Calculated properties

Task: estimate the PBEsol result for NbTaRuC (#187).
Answer: density of states N(E) averaged over approximately EF ± 0.2 eV 0.590 states/eV per atom, Hill-averaged shear modulus GH 99.01 GPa, Hill-averaged Young's modulus 264.5 GPa, C11 424.7 GPa, C12 193.6 GPa and C13 171.3 GPa

Q: What does PBEsol give for LuScGe2O7 (#5)?
A: The softest optical mode frequency at q = 0 (negative if unstable) is 67.88 cm^-1, the average high-frequency dielectric constant is 3.782 and the long-wavelength refractive index n∞ averaged over polarisation directions is 1.945.

Q: What does r2SCAN give for Mo2Si2C (#194)?
A: The density of states N(E) averaged over approximately EF ± 0.2 eV is 0.442 states/eV per atom.

Task: estimate the PBEsol result for KNaZn2P2 (P4mm) (on the lattice of RbNaZn2P2).
Answer: calculated band gap Eg 0.50 eV

Q: What does TM give for YTiC (#129)?
A: The formation enthalpy is -0.28 eV atom⁻¹.

Task: estimate the LDA result for Rh2Cu3 (#139).
Answer: density of states N(E) averaged over approximately EF ± 0.2 eV 1.422 states/eV per atom and maximum local spin moment 0.000 μ_B

Task: estimate the OFR2 result for HfTiCN (#160) (P = 7.5 GPa).
Answer: volume 10.6 Å³/atom

Q: What does r2SCAN give for SrNbP2O8 (C2/m)?
A: The softest optical mode frequency at q = 0 (negative if unstable) is 31.10 cm^-1.

Q: What does r2SCAN give for KLaTl2I6 (#146)?
A: The calculated band gap Eg is 3.18 eV.

Q: What does PBEsol give for Na3H2F (#139)?
A: The calculated smallest direct gap is 4.672 eV.

Task: estimate the r2SCAN result for Rb2LaYTe4 (P2/m).
Answer: total (electronic + ionic) dielectric constant 11.7

Q: What does optB86b-vdW give for Ti2PtAg (#123)?
A: The calculated band gap Eg is 0.00 eV.